Computed values

- YAgSSe [P2_1, No. 4]: PBEsol hole effective mass (harmonic mean over directions) 0.483 mₑ